Calculated properties

- Ca5Au4Bi (P4/mmm): r²SCAN elastic tensor component C<sub>11</sub> 73.8 GPa, elastic tensor component C<sub>12</sub> 42.6 GPa, elastic tensor component C<sub>13</sub> 39.4 GPa, elastic tensor component C<sub>33</sub> 78.2 GPa, elastic tensor component C<sub>44</sub> 23.3 GPa, elastic tensor component C<sub>66</sub> 16.4 GPa
- Hf<sub>4</sub>Co<sub>7</sub>Si<sub>6</sub> (Im-3m): r²SCAN bare plasma frequency ω<sub>pl</sub> 1.43 eV, rms electron group velocity at E<sub>F</sub> 1.76 ×10⁵ m/s, ρλ 44.5 ×10⁻¹⁶ Ω m², transport spin polarization P<sub>t</sub> 81 %